DFT results

Ru2Sc4KTe [No. 63] was studied in DFT-PBE, where its net magnetic moment μ equals 0.00 μ_B/atom.

Within DFT-PBE, MoPt2-type VPt2 [Immm] is found to have a net magnetic moment μ of 0.00 μ_B/atom.

Within DFT (r2SCAN), RbAlSe2O8 [No. 147] is found to have a net magnetic moment μ of 0.00 μ_B/atom.

Within r2SCAN+rVV10, Hf3Te2 [No. 139] is found to have a net magnetic moment μ of 0.00 μ_B/atom.

Within r2SCAN+rVV10, K6SbCl3 [No. 31] is found to have a net magnetic moment μ of 0.00 μ_B/atom.

AgNiHo2Sb2 [No. 115] was studied in DFT-PBEsol (remark: 4f moments left out), where its net magnetic moment μ equals 0.00 μ_B/atom.

Within DFT (r2SCAN), Cu7Cs2Te2Se4 [No. 35] is found to have a net magnetic moment μ of 0.00 μ_B/atom.

TaCsB6O12 [No. 148] was studied in r2SCAN+rVV10, where its net magnetic moment μ equals 0.00 μ_B/atom.